Computed values

| Formula | Symmetry | Functional | Result |
|---|---|---|---|
| C₅H₈S₂ | P2₁/c | r2SCAN+rVV10 | mean Bader charge on carbon atoms -0.05 e; mean Bader charge on hydrogen atoms 0.05 e; mean Bader charge on sulfur atoms -0.06 e |
| TlSrUBr₆ | P-31c | r2SCAN+U | calculated band gap E_g 2.42 eV |
| La₅CTe₄ | I4 | r2SCAN+rVV10 | D(E_F) 0.63 per eV per atom |
| Mg₆RuGa₂ | P-62m | DFT-r2SCAN | unsigned quadrupole coupling constant (QCC) of Ga 29.8 MHz; highest-frequency Ga NQR line 14.9 MHz |
| YPt₂Si | Cmcm | DFT-r2SCAN | PDOS(E_F) of yttrium 4d orbitals per eV per atom of Y 0.33; PDOS(E_F) of platinum 5d orbitals per eV per atom of Pt 0.16; PDOS(E_F) of silicon 3p orbitals per eV per atom of Si 0.32 |
| Ca2Pt2O7 | Fd-3m | DFT-r2SCAN | color coordinate L* 49; redness (a*) 0.00; CIE b* -11; colour coordinate C* (CIELAB) 11 |
| BaMnIn₂I₆ | R3 | r2SCAN+U+rVV10 | cell volume per atom 43.2 Å3/atom |
| AgMn₇O₁₂ | Im-3 | r2SCAN+U | Im ε_inter at ħω = 0.5 eV 4.6; Im ε_inter at ħω = 0.75 eV 4.9; Im ε_inter at ħω = 1 eV 6.0; Im ε_inter at ħω = 1.25 eV 5.0; Im ε_inter at ħω = 1.5 eV 2.8; Im ε_inter at ħω = 2 eV 4.3 |
| C5H9N9 | P21/m | r2SCAN+rVV10 | effective mass of electrons 3.30 m_0 |
| C₁₂H₁₀Br₂CdN₄S₄ | P2₁2₁2 | r2SCAN+rVV10 | NN H–Br separation 2.59 angstrom |
| ordered Hg₀.₇₅Cd₀.₂₅Se | Pmn2₁ | DFT-HSE06 | calculated band gap E_g 0.29 eV |
| ScRhAl₅ | P4/mmm | DFT-r2SCAN | ρλ along the worst axis 20.8 ×10⁻¹⁶ Ω m² |
| Na₂PtH₄ | I4/mmm | DFT-r2SCAN | m_e* in the ab plane 0.67 m_0; c-axis electron effective mass 0.43 m_0 |
| ErAgPb | P-62m | DFT-r2SCAN | D(E_F) 0.13 per eV per atom |
| C18H12F2O6 | P21/c | r2SCAN+rVV10 | calculated minimum vertical gap between the valence and conduction bands 4.06 eV |
| Ba₂Bi₄Sb | I4/mmm | r2SCAN+rVV10 | barium 5p occupation number per atom 6.0; occupied Ba 5p band centre relative to E_F -13.63 eV; bismuth 6s occupation number per atom 1.9; occupied Bi 6s band centre relative to E_F -10.52 eV; bismuth 6p occupation number per atom 3.6; occupied Bi 6p band centre relative to E_F -2.06 eV |